First-principles data

Compound, Case, Method, Remark, Result
"bare Si0.5Ge0.5(100), with buckled dimers (p(2×2))", "Cl atom (in ClH2Si; bonded to Si) of reacted SiH2Cl2 (split into ClH2Si (on Ge) and Cl (on Si)), coverage 0.82 per nm²", HSE06 ΔSCF on r²SCAN+rVV10 geometries, "its lab check passed, but had no case like this; one random arrangement of the alloy; other products may be lower", "Cl 2p3/2 core-level binding energy (CLBE, from the surface's pre-adsorption vacuum level, aligned to one measured peak) 204.53 eV"
bare monoclinic HfO2(-111), "Cl atom (in Cl2Si; bonded to Si) of the adsorbed product of the step SiCl3* → SiCl2* + Cl* (earlier: Si2Cl6 dissociates at its bond to SiCl3; SiCl3 = trichlorosilyl), coverage 0.76 per nm²", HSE06 ΔSCF on r²SCAN+rVV10 geometries, "its lab check passed, but had no case like this; the product may have lower forms", "Cl 2p3/2 core-level binding energy (CLBE, from the surface's pre-adsorption vacuum level, aligned to one measured peak) 205.32 eV"
α-cristobalite SiO2(101) with 4.9 single silanols per nm², "Cl atom (in Cl3HMoO2; bonded to Mo; accepting 2 H bonds from O; one of 2 alike) of the adsorbed product of the step O-MoCl4* + H2O2 → O-MoCl3(OOH)* + HCl (earlier: MoCl5 binds at O-H and loses Cl as HCl), coverage 0.61 per nm²", PBEsol ΔSCF on r²SCAN+rVV10 geometries, "its lab check passed, but had no case like this; the product may have lower forms", "Cl 2p3/2 core-level binding energy (CLBE, from the surface's pre-adsorption vacuum level, aligned to one measured peak) 204.61 eV"
bare Al(111), "Cl atom (in Cl5Si2; bonded to Si; one of 4 alike) of reacted Si2Cl6 (split into Cl5Si2 (on Al) and Cl (on Al)), coverage 0.91 per nm²", r²SCAN ΔSCF on r²SCAN+rVV10 geometries, "its lab check passed, but had no case like this; other products may be lower; a charge-transfer final state, so the main line may lie higher", BE(Cl 2p3/2) relative to the Fermi edge with single-line experimental calibration 199.93 eV
"fluorinated wurtzite ZnO(10-10), with 11.9 F per nm²", "Cl atom (bonded to Hf, and to 2 Zn of the surface) of intact adsorbed HfCl4, coverage 0.75 per nm²", HSE06 ΔSCF on r²SCAN+rVV10 geometries, "its lab check passed, but had no case like this; the surface is metastable, as it has a lower form; at best metastable, as a reacted form is lower; a bond of the surface opens", "Cl 2p3/2 core-level binding energy (CLBE, from the surface's pre-adsorption vacuum level, aligned to one measured peak) 206.18 eV"
bare (11-20) face of 4H-SiC, "Cl atom (in Cl3Si; bonded to Si; one of 2 alike) of reacted SiCl4 (split into Cl3Si (on C and Si) and Cl (on Si)), adsorbed at an areal density of 0.93/nm²", r²SCAN ΔSCF on r²SCAN+rVV10 geometries, "its lab check passed, but had no case like this; other products may be lower", "Cl 2p3/2 core-level binding energy (CLBE, from the surface's pre-adsorption vacuum level, aligned to one measured peak) 205.65 eV"
bare GaN(10-10), "Cl atom (bonded to Si, and to Ga of the surface; Cl-Si 2.13 Å, Cl-surface Ga 2.53 Å; one of 2 alike) of intact adsorbed Si2Cl6, coverage 1.01 per nm²", HSE06 ΔSCF on r²SCAN+rVV10 geometries, "its lab check passed, but had no case like this; partly dissociated, with a bond stretched by over 18%; at best metastable, as a reacted form is lower", "Cl 2p3/2 core-level binding energy (CLBE, from the surface's pre-adsorption vacuum level, aligned to one measured peak) 205.34 eV"
bare β-Si3N4(10-10), "Cl atom (in Cl2Zr; bonded to Zr, and to Si of the surface) of reacted ZrCl4 (split into Cl2Zr (on N and Si) and 2 × Cl (on Si)), coverage 0.76 per nm²", PBEsol ΔSCF on r²SCAN+rVV10 geometries, "its lab check passed, but had no case like this; other products may be lower", "Cl 2p3/2 core-level binding energy (CLBE, from the surface's pre-adsorption vacuum level, aligned to one measured peak) 206.45 eV"
bare AlN(10-10), "Cl atom (bonded to Al of the surface) of reacted Si2Cl6 (split into Cl4Si2 (on Al and N) and 2 × Cl (on Al)), coverage 1.08 per nm²", r²SCAN ΔSCF on r²SCAN+rVV10 geometries, "its lab check passed, but had no case like this; other products may be lower", "Cl 2p3/2 core-level binding energy (CLBE, from the surface's pre-adsorption vacuum level, aligned to one measured peak) 202.86 eV"
Ru(0001) with a quarter monolayer of atomic oxygen adsorbed at hcp hollows in a (2×2) arrangement, "Cl atom (bonded to Si; one of 2 alike) of intact adsorbed SiMeCl3, adsorbed at an areal density of 0.99/nm²", RPBE ΔSCF on r²SCAN+rVV10 geometries, "its lab check passed, but had no case like this; at best metastable, as a reacted form is lower; the hole is probably overscreened in this small cell; a charge-transfer final state, so the main line may lie higher", BE(Cl 2p3/2) relative to the Fermi edge with single-line experimental calibration 200.43 eV
"W(110), with half a layer of O in threefold hollows (2×1)", "Cl atom (bonded to 3 W of the surface) of reacted HfCl4 (split into Cl3Hf (on O and W) and Cl (on W)), coverage 0.88 per nm²", PBEsol ΔSCF on r²SCAN+rVV10 geometries, "its lab check passed, but had no case like this; other products may be lower", BE(Cl 2p3/2) relative to the Fermi edge with single-line experimental calibration 199.35 eV
clean β-Ga2O3(010) surface, "Cl atom (in Cl3Hf; bonded to Hf) of reacted HfCl4 (split into Cl3Hf (on Ga and O) and Cl (on Ga)), adsorbed at an areal density of 0.73/nm²", PBEsol ΔSCF on r²SCAN+rVV10 geometries, "its lab check passed, but had no case like this; the surface is metastable, as it has a lower form; other products may be lower", "Cl 2p3/2 core-level binding energy (CLBE, from the surface's pre-adsorption vacuum level, aligned to one measured peak) 203.79 eV"
bare (111)-oriented palladium surface, "Cl atom (bonded to 3 Pd of the surface) of the adsorbed product of the step WCl5 → WCl4* + Cl*, adsorbed at an areal density of 0.95/nm²", PBEsol ΔSCF on r²SCAN+rVV10 geometries, "its lab check passed, but had no case like this; the product may have lower forms", BE(Cl 2p3/2) relative to the Fermi edge with single-line experimental calibration 198.11 eV
clean (111) facet of bixbyite-structured In2O3, "Cl atom (in Cl2HSi; bonded to Si; Cl-Si 2.02 Å) of reacted SiHCl3 (split into Cl2HSi (on O) and Cl (on In)), adsorbed at an areal density of 0.56/nm²", HSE06 ΔSCF on r²SCAN+rVV10 geometries, "its lab check passed, but had no case like this; other products may be lower", "Cl 2p3/2 core-level binding energy (CLBE, from the surface's pre-adsorption vacuum level, aligned to one measured peak) 205.66 eV"
pristine TiN (100) facet, "Cl atom (bonded to W, and to Ti of the surface; Cl-W 2.56 Å, Cl-surface Ti 2.45 Å) of intact adsorbed WOCl4, adsorbed at an areal density of 0.86/nm²", RPBE ΔSCF on r²SCAN+rVV10 geometries, "its lab check passed, but had no case like this", BE(Cl 2p3/2) relative to the Fermi edge with single-line experimental calibration 198.79 eV
hydroxylated α-Al2O3(0001) surface with 15.3 bridging OH groups per nm², "Cl atom (in Cl5Mo; bonded to Mo; accepting an H bond from O; one of 5 alike) of reacted MoCl5 (turned into Cl5HMoO (with OH from the slab, with no bond to the surface)), adsorbed at an areal density of 0.73/nm²", PBEsol ΔSCF on r²SCAN+rVV10 geometries, "its lab check passed, but had no case like this; other products may be lower", "Cl 2p3/2 core-level binding energy (CLBE, from the surface's pre-adsorption vacuum level, aligned to one measured peak) 202.57 eV"